Simulation summary

a-Se0.53As0.29Te0.18 by r²SCAN+rVV10 (remark: a learned potential made the glass) → harmonic phonon specific heat at 100 K 0.212 kJ/(kg K), harmonic phonon specific heat at 150 K 0.246 kJ/(kg K), harmonic phonon specific heat at 200 K 0.263 kJ/(kg K), harmonic phonon specific heat at 250 K 0.271 kJ/(kg K), harmonic phonon specific heat at room temperature 0.276 kJ/(kg K), harmonic phonon specific heat at 400 K 0.281 kJ/(kg K)
Co0.77P0.23 metallic glass by r2SCAN meta-GGA (remark: a learned potential made the glass) → harmonic phonon specific heat at 100 K 0.235 kJ/(kg K), harmonic phonon specific heat at 150 K 0.326 kJ/(kg K), harmonic phonon specific heat at 200 K 0.377 kJ/(kg K), harmonic phonon specific heat at 250 K 0.407 kJ/(kg K), harmonic phonon specific heat at room temperature 0.426 kJ/(kg K), harmonic phonon specific heat at 400 K 0.446 kJ/(kg K)
amorphous silicon-hydrogen (55 at.% Si and 45 at.% H, mass density 2.042 g cm⁻³) by r²SCAN+rVV10 (remark: a learned potential made the glass) → harmonic phonon specific heat at 100 K 0.334 kJ/(kg K), harmonic phonon specific heat at 150 K 0.518 kJ/(kg K), harmonic phonon specific heat at 200 K 0.683 kJ/(kg K), harmonic phonon specific heat at 250 K 0.817 kJ/(kg K), harmonic phonon specific heat at room temperature 0.922 kJ/(kg K), harmonic phonon specific heat at 400 K 1.07 kJ/(kg K)
a-Si0.51B0.25Zn0.24O1.64 by r²SCAN+rVV10 (remark: a learned potential made the glass; the cells have voids) → harmonic phonon specific heat at 500 K 0.876 kJ/(kg K), harmonic phonon specific heat at 600 K 0.932 kJ/(kg K)
amorphous B70Si16Al14 oxide by r²SCAN+rVV10 (remark: a learned potential made the glass; the cells have voids) → harmonic phonon specific heat at 100 K 0.324 kJ/(kg K), harmonic phonon specific heat at 150 K 0.477 kJ/(kg K), harmonic phonon specific heat at 200 K 0.614 kJ/(kg K), harmonic phonon specific heat at 250 K 0.736 kJ/(kg K), harmonic phonon specific heat at room temperature 0.843 kJ/(kg K), harmonic phonon specific heat at 400 K 1.01 kJ/(kg K)
a-Hf0.6W0.4O2.4 by r²SCAN+rVV10 (remark: a learned potential made the glass; the cells have voids) → harmonic phonon specific heat at 100 K 0.129 kJ/(kg K), harmonic phonon specific heat at 150 K 0.185 kJ/(kg K), harmonic phonon specific heat at 200 K 0.228 kJ/(kg K), harmonic phonon specific heat at 250 K 0.261 kJ/(kg K), harmonic phonon specific heat at room temperature 0.286 kJ/(kg K), harmonic phonon specific heat at 400 K 0.320 kJ/(kg K)
amorphous silicon aluminum yttrium oxynitride (Al/(Si+Al+Y) = 0.35, Y/(Si+Al+Y) = 0.13, N/(N+O) = 0.15) by r²SCAN+rVV10 (remark: a learned potential made the glass) → harmonic phonon specific heat at 100 K 0.224 kJ/(kg K), harmonic phonon specific heat at 150 K 0.367 kJ/(kg K), harmonic phonon specific heat at 200 K 0.489 kJ/(kg K), harmonic phonon specific heat at 250 K 0.590 kJ/(kg K), harmonic phonon specific heat at room temperature 0.672 kJ/(kg K), harmonic phonon specific heat at 400 K 0.792 kJ/(kg K)
a-Si0.29Sn0.29In0.26Zn0.16O1.71 by r²SCAN+rVV10 (remark: a learned potential made the glass) → harmonic phonon specific heat at 500 K 0.529 kJ/(kg K), harmonic phonon specific heat at 600 K 0.551 kJ/(kg K)
amorphous Ge86Ti14 oxide by r²SCAN+rVV10 (remark: a learned potential made the glass) → harmonic phonon specific heat at 100 K 0.229 kJ/(kg K), harmonic phonon specific heat at 150 K 0.329 kJ/(kg K), harmonic phonon specific heat at 200 K 0.408 kJ/(kg K), harmonic phonon specific heat at 250 K 0.470 kJ/(kg K), harmonic phonon specific heat at room temperature 0.520 kJ/(kg K), harmonic phonon specific heat at 400 K 0.589 kJ/(kg K)
a-Al0.9Si0.1O1.55 by r²SCAN+rVV10 (remark: a learned potential made the glass) → harmonic phonon specific heat at 100 K 0.218 kJ/(kg K), harmonic phonon specific heat at 150 K 0.391 kJ/(kg K), harmonic phonon specific heat at 200 K 0.546 kJ/(kg K), harmonic phonon specific heat at 250 K 0.675 kJ/(kg K), harmonic phonon specific heat at room temperature 0.778 kJ/(kg K), harmonic phonon specific heat at 400 K 0.922 kJ/(kg K)
a-Zn0.54Sn0.46Ox by r²SCAN+rVV10 (remark: a learned potential made the glass) → harmonic phonon specific heat at 100 K 0.187 kJ/(kg K), harmonic phonon specific heat at 150 K 0.273 kJ/(kg K), harmonic phonon specific heat at 200 K 0.338 kJ/(kg K), harmonic phonon specific heat at 250 K 0.387 kJ/(kg K), harmonic phonon specific heat at room temperature 0.421 kJ/(kg K), harmonic phonon specific heat at 400 K 0.465 kJ/(kg K)
a-Zr0.48Si0.26Hf0.17La0.09O1.96 by r²SCAN+rVV10 (remark: a learned potential made the glass) → harmonic phonon specific heat at 100 K 0.168 kJ/(kg K), harmonic phonon specific heat at 150 K 0.258 kJ/(kg K), harmonic phonon specific heat at 200 K 0.328 kJ/(kg K), harmonic phonon specific heat at 250 K 0.382 kJ/(kg K), harmonic phonon specific heat at room temperature 0.423 kJ/(kg K), harmonic phonon specific heat at 400 K 0.478 kJ/(kg K)
amorphous Ga22Te53S25 by r²SCAN+rVV10 (remark: a learned potential made the glass; the alloy has partly unmixed) → harmonic phonon specific heat at 500 K 0.268 kJ/(kg K), harmonic phonon specific heat at 600 K 0.270 kJ/(kg K)
amorphous Ge50Sb5Se27Te18 by r²SCAN+rVV10 (remark: a learned potential made the glass) → harmonic phonon specific heat at 100 K 0.209 kJ/(kg K), harmonic phonon specific heat at 150 K 0.245 kJ/(kg K), harmonic phonon specific heat at 200 K 0.262 kJ/(kg K), harmonic phonon specific heat at 250 K 0.271 kJ/(kg K), harmonic phonon specific heat at room temperature 0.276 kJ/(kg K), harmonic phonon specific heat at 400 K 0.281 kJ/(kg K)
a-Si0.42Al0.4Zr0.18O1.8 by r²SCAN+rVV10 (remark: a learned potential made the glass) → harmonic phonon specific heat at 500 K 0.844 kJ/(kg K), harmonic phonon specific heat at 600 K 0.891 kJ/(kg K)
a-Te0.75Ge0.17Sb0.08 by r²SCAN+rVV10 (remark: a learned potential made the glass) → harmonic phonon specific heat at 100 K 0.175 kJ/(kg K), harmonic phonon specific heat at 150 K 0.193 kJ/(kg K), harmonic phonon specific heat at 200 K 0.200 kJ/(kg K), harmonic phonon specific heat at 250 K 0.204 kJ/(kg K), harmonic phonon specific heat at room temperature 0.207 kJ/(kg K), harmonic phonon specific heat at 400 K 0.209 kJ/(kg K)
a-Ta0.72Hf0.15Zr0.13O2.36 by r²SCAN+rVV10 (remark: a learned potential made the glass) → harmonic phonon specific heat at 100 K 0.130 kJ/(kg K), harmonic phonon specific heat at 150 K 0.191 kJ/(kg K), harmonic phonon specific heat at 200 K 0.238 kJ/(kg K), harmonic phonon specific heat at 250 K 0.274 kJ/(kg K), harmonic phonon specific heat at room temperature 0.301 kJ/(kg K), harmonic phonon specific heat at 400 K 0.337 kJ/(kg K)
a-S0.5Sb0.27Se0.18Ge0.05 by r²SCAN+rVV10 (remark: a learned potential made the glass) → harmonic phonon specific heat at 100 K 0.234 kJ/(kg K), harmonic phonon specific heat at 150 K 0.288 kJ/(kg K), harmonic phonon specific heat at 200 K 0.318 kJ/(kg K), harmonic phonon specific heat at 250 K 0.335 kJ/(kg K), harmonic phonon specific heat at room temperature 0.346 kJ/(kg K), harmonic phonon specific heat at 400 K 0.357 kJ/(kg K)
a-Si0.6Al0.4O1.8 by r²SCAN+rVV10 (remark: a learned potential made the glass) → harmonic phonon specific heat at 100 K 0.260 kJ/(kg K), harmonic phonon specific heat at 150 K 0.418 kJ/(kg K), harmonic phonon specific heat at 200 K 0.552 kJ/(kg K), harmonic phonon specific heat at 250 K 0.663 kJ/(kg K), harmonic phonon specific heat at room temperature 0.756 kJ/(kg K), harmonic phonon specific heat at 400 K 0.894 kJ/(kg K)
a-Se0.41Si0.23As0.18Te0.18 by r²SCAN+rVV10 (remark: a learned potential made the glass) → harmonic phonon specific heat at 100 K 0.206 kJ/(kg K), harmonic phonon specific heat at 150 K 0.250 kJ/(kg K), harmonic phonon specific heat at 200 K 0.276 kJ/(kg K), harmonic phonon specific heat at 250 K 0.293 kJ/(kg K), harmonic phonon specific heat at room temperature 0.303 kJ/(kg K), harmonic phonon specific heat at 400 K 0.314 kJ/(kg K)
a-Zn0.56Ga0.26Sn0.18O1.31 by r²SCAN+rVV10 (remark: a learned potential made the glass) → harmonic phonon specific heat at 100 K 0.207 kJ/(kg K), harmonic phonon specific heat at 150 K 0.300 kJ/(kg K), harmonic phonon specific heat at 200 K 0.371 kJ/(kg K), harmonic phonon specific heat at 250 K 0.423 kJ/(kg K), harmonic phonon specific heat at room temperature 0.461 kJ/(kg K), harmonic phonon specific heat at 400 K 0.509 kJ/(kg K)
a-Te0.53Ge0.4S0.07 by r²SCAN+rVV10 (remark: a learned potential made the glass) → harmonic phonon specific heat at 100 K 0.192 kJ/(kg K), harmonic phonon specific heat at 150 K 0.220 kJ/(kg K), harmonic phonon specific heat at 200 K 0.232 kJ/(kg K), harmonic phonon specific heat at 250 K 0.239 kJ/(kg K), harmonic phonon specific heat at room temperature 0.243 kJ/(kg K), harmonic phonon specific heat at 400 K 0.247 kJ/(kg K)
Fe0.84B0.1Ni0.06 metallic glass by r2SCAN meta-GGA (remark: a learned potential made the glass) → harmonic phonon specific heat at 100 K 0.236 kJ/(kg K), harmonic phonon specific heat at 150 K 0.330 kJ/(kg K), harmonic phonon specific heat at 200 K 0.382 kJ/(kg K), harmonic phonon specific heat at 250 K 0.412 kJ/(kg K), harmonic phonon specific heat at room temperature 0.431 kJ/(kg K), harmonic phonon specific heat at 400 K 0.453 kJ/(kg K)
Fe0.81B0.12Ni0.07 metallic glass by r2SCAN meta-GGA (remark: a learned potential made the glass) → harmonic phonon specific heat at 500 K 0.470 kJ/(kg K), harmonic phonon specific heat at 600 K 0.477 kJ/(kg K)
a-Si0.54B0.23Ca0.18Al0.05O1.68 by r²SCAN+rVV10 (remark: a learned potential made the glass) → harmonic phonon specific heat at 500 K 0.987 kJ/(kg K), harmonic phonon specific heat at 600 K 1.05 kJ/(kg K)
a-Se0.38Ge0.36Sb0.26 by r²SCAN+rVV10 (remark: a learned potential made the glass) → harmonic phonon specific heat at 100 K 0.206 kJ/(kg K), harmonic phonon specific heat at 150 K 0.242 kJ/(kg K), harmonic phonon specific heat at 200 K 0.258 kJ/(kg K), harmonic phonon specific heat at 250 K 0.267 kJ/(kg K), harmonic phonon specific heat at room temperature 0.272 kJ/(kg K), harmonic phonon specific heat at 400 K 0.277 kJ/(kg K)
a-Sb0.38S0.35Ge0.27 by r²SCAN+rVV10 (remark: a learned potential made the glass) → harmonic phonon specific heat at 500 K 0.316 kJ/(kg K), harmonic phonon specific heat at 600 K 0.318 kJ/(kg K)
amorphous silicon aluminum oxynitride (Al/(Si+Al) = 0.39, N/(N+O) = 0.17) by r²SCAN+rVV10 (remark: a learned potential made the glass) → harmonic phonon specific heat at 500 K 0.984 kJ/(kg K), harmonic phonon specific heat at 600 K 1.05 kJ/(kg K)
a-Hf0.41Zr0.39Al0.2O1.9 by r²SCAN+rVV10 (remark: a learned potential made the glass) → harmonic phonon specific heat at 500 K 0.443 kJ/(kg K), harmonic phonon specific heat at 600 K 0.459 kJ/(kg K)
a-La0.81Si0.19O1.59 by r²SCAN+rVV10 (remark: a learned potential made the glass) → harmonic phonon specific heat at 100 K 0.182 kJ/(kg K), harmonic phonon specific heat at 150 K 0.254 kJ/(kg K), harmonic phonon specific heat at 200 K 0.303 kJ/(kg K), harmonic phonon specific heat at 250 K 0.337 kJ/(kg K), harmonic phonon specific heat at room temperature 0.361 kJ/(kg K), harmonic phonon specific heat at 400 K 0.392 kJ/(kg K)
amorphous Ge45Se39Te16 by r²SCAN+rVV10 (remark: a learned potential made the glass) → harmonic phonon specific heat at 100 K 0.214 kJ/(kg K), harmonic phonon specific heat at 150 K 0.252 kJ/(kg K), harmonic phonon specific heat at 200 K 0.270 kJ/(kg K), harmonic phonon specific heat at 250 K 0.279 kJ/(kg K), harmonic phonon specific heat at room temperature 0.284 kJ/(kg K), harmonic phonon specific heat at 400 K 0.290 kJ/(kg K)
a-Sn0.57Zn0.27Mg0.16O1.57 by r²SCAN+rVV10 (remark: a learned potential made the glass) → harmonic phonon specific heat at 100 K 0.179 kJ/(kg K), harmonic phonon specific heat at 150 K 0.269 kJ/(kg K), harmonic phonon specific heat at 200 K 0.338 kJ/(kg K), harmonic phonon specific heat at 250 K 0.390 kJ/(kg K), harmonic phonon specific heat at room temperature 0.428 kJ/(kg K), harmonic phonon specific heat at 400 K 0.476 kJ/(kg K)